LiAgBi2Se4 (P2/m), neutral Bi vacancy (site 2 of 2), 32-atom cell, from the pure elements by DFT-r2SCAN → E<sub>f</sub> 2.63 eV